Calculated properties

La3RhAl3Sn2 (space group P-62m) by r2SCAN+SOC → N(E) within ~0.2 eV of EF 0.374 states/eV per atom
CoAg (space group P-3m1), (10-10) surface, 7.0 Å film by HSE06 → N(E) within ~0.2 eV of EF 0.293 states/eV per atom, spin polarisation of the electronic states near the Fermi level -10.62 %, highest spin moment of any atom 2.084 μ_B
NbVB (100) surface (space group I4/mmm, tetragonal), 9.9 Å thick film by r2SCAN+D3(BJ) → N(E) within ~0.2 eV of EF 0.626 states/eV per atom
cobalt monoboride (CoB) (space group I4_1/amd, tetragonal), (110) face, 6.2 Å thick film by SOGGA → N(E) within ~0.2 eV of EF 0.687 states/eV per atom
Ti6Bi2N (0001) surface (space group P-3m1, trigonal), 4.8 Å thick film by HSE06 → N(E) within ~0.2 eV of EF 0.763 states/eV per atom
Y5Au4Al (space group P4/mmm, tetragonal) by LDA → N(E) within ~0.2 eV of EF 0.590 states/eV per atom
Mg4ScRh5 (110) surface (space group P4/mmm, tetragonal), 8.8 Å thick film by rMS-RPBEl → N(E) within ~0.2 eV of EF 0.611 states/eV per atom
RuIr2Co (space group P4/mmm, tetragonal) by LDA → N(E) within ~0.2 eV of EF 1.223 states/eV per atom, ⟨vF⟩ 4.206 10⁵ m/s, spin polarisation of the electronic states near the Fermi level 0.62 %, highest spin moment of any atom 0.858 μ_B
Pd5Ni2 (space group I4/mmm, tetragonal) by r2SCAN → N(E) within ~0.2 eV of EF 1.176 states/eV per atom, spin polarisation of the electronic states near the Fermi level -57.52 %, highest spin moment of any atom 0.848 μ_B
Pd5Sn (100) surface (space group Cmmm, orthorhombic), 8.0 Å thick film by PBEsol → N(E) within ~0.2 eV of EF 0.826 states/eV per atom
Co3Ni2Si5 (110) surface (space group P4/mmm, tetragonal), 7.9 Å thick film by HSE06 → N(E) within ~0.2 eV of EF 0.305 states/eV per atom
La2Zn6Ge3 (10-10) surface (space group P-62m, hexagonal), 19.7 Å thick film by BEEF-vdW → N(E) within ~0.2 eV of EF 0.281 states/eV per atom
Mg3RhCu2In3 (10-10) surface (space group P-62m, hexagonal), 19.7 Å thick film by BLYP → N(E) within ~0.2 eV of EF 0.369 states/eV per atom
Zr2MnRh (110) surface (space group P4/mmm, tetragonal), 4.5 Å thick film by HISS (remark: doubtful: a missing or small moment may come from starting with too little spin, or none) → N(E) within ~0.2 eV of EF 0.585 states/eV per atom
HfV2Ga4 (space group I4/mmm), (101) surface, 12.0 Å film by r2SCAN+D3(BJ)-ATM+SOC → N(E) within ~0.2 eV of EF 0.573 states/eV per atom
lanthanum monoantimonide (LaSb), (110) film, about 15 Å thick, with lutetium in place of the outermost lanthanum by PBEsol → N(E) within ~0.2 eV of EF 0.577 states/eV per atom
ScTaRuFe (110) surface (space group F-43m, cubic), 8.7 Å thick film by PBEsol → N(E) within ~0.2 eV of EF 0.851 states/eV per atom
Y2BiTe (space group R-3m), (11-20) surface, 8.7 Å film by r2SCAN → N(E) within ~0.2 eV of EF 0.604 states/eV per atom
HfCoSi (100) surface (space group I4/mmm, tetragonal), 3.7 Å thick film by HSE06 → N(E) within ~0.2 eV of EF 0.650 states/eV per atom
WInO4 (space group Cmmm), (010) surface, 14.1 Å film by HSE06 → N(E) within ~0.2 eV of EF 0.241 states/eV per atom
Te (space group Pm-3m), (001) surface, 9.5 Å film by WC (remark: doubtful) → N(E) within ~0.2 eV of EF 0.717 states/eV per atom
LuCuAl (10-10) surface (space group P-62m, hexagonal), 6.0 Å thick film by BEEF-vdW (remark: doubtful) → N(E) within ~0.2 eV of EF 0.947 states/eV per atom
VIrGa (space group P-62m, hexagonal) by PBEsol → N(E) within ~0.2 eV of EF 0.523 states/eV per atom, G_Hill 100.6 GPa, E_Hill 264.1 GPa, C11 405.2 GPa, C12 214.2 GPa, C13 118.7 GPa
ZrPtZnIn, (110) film, about 9 Å thick, with cadmium in place of the outermost indium by PBEsol (remark: doubtful) → N(E) within ~0.2 eV of EF 0.692 states/eV per atom